Computed values

Calculations on K2CuIrH6 (P-3m1, #164) with r2SCAN-L yield a formation energy of -0.34 eV/atom.
With TASK, we obtain for magnesia (MgO) (R3m, #160) a theoretical smallest direct gap of 5.929 eV. As measured, MgO (magnesia, Fm-3m) has a band gap of 7.8 eV.
Calculations on Au3Ag4 (Immm) (+2.4% uniaxial strain along [010]) with MACE-MPA-0 (machine-learned potential) yield a lowest optical phonon at the zone centre (negative if imaginary) of 29.67 cm⁻¹.
With optB86b-vdW, we obtain for Mn3CoNi2 (P4/mmm, #123) a net magnetic moment of 2.18 μB/atom.
Calculations on La2Ag5PtAl4 (Cmmm, #65) with rSCAN yield a density of states within about 0.4 eV of the Fermi level of 0.531 states/eV per atom.
With r2SCAN meta-GGA, we obtain for AlSnO3 (P-31m, #162) (in the AlGeO3 lattice) a static dielectric constant of 17.0.
Calculations on Hf2GeN4 (I-42d, #122) with DFT (PBEsol) yield a static dielectric constant of 30.7.
Calculations on MgZnHg4Se4Te2 (Cm, #8) (at a pressure of 4 GPa) with PBE0 yield a theoretical band gap of 1.58 eV.
With r2SCAN meta-GGA, we obtain for Ti4Pt4In2BiSb (I-4, #82) ([110] axis strained uniaxially by +4.5%) an energy relative to the unstrained cell of 18.68 meV/atom and a uniaxial stress, positive in tension of 6.685 GPa.
Calculations on CsBrF2 (R-3m, #166) (biaxially strained by -1.5% in the (0001) plane) with r2SCAN+D3(BJ) yield an energy relative to the unstrained cell of 1.775 meV/atom and a mean in-plane stress, positive in tension of -0.587 GPa.
With DFT (PBEsol), we obtain for HfPd (P4/nmm, #129) a theoretical band gap of 0.00 eV.
Calculations on CuSbSn (F-43m, #216) with r2SCAN+D3(BJ) (remark: doubtful: it includes the strain energy of another functional's geometry) yield a formation energy of 0.12 eV/atom.
Calculations on TaRu5Si4 (P4/mmm, #123) (at a pressure of 4 GPa) with HSE06 hybrid DFT yield a density of states within about 0.2 eV of the Fermi level of 0.288 states/eV per atom.
Calculations on Cu2SnGeTe4 (I-42m, #121) with HSE06 hybrid DFT (remark: doubtful) yield a theoretical smallest direct gap of 1.172 eV.
Calculations on Cs4TeHI (I4mm) with rev-vdW-DF2 yield a volume of 47.1 Å³/atom.
Calculations on As2S3 (Pnma) with rVV10 yield a lattice constant a of 11.38 Å, a lattice constant b of 3.630 Å, a lattice constant c of 10.97 Å, a density of 3.606 g/cm³ and a mean distance to the nearest neighbour of 2.337 Å. Measurements on As2S3 (orpiment, P21/c) find a density of 3.49 g/cm³ (from X-ray cell).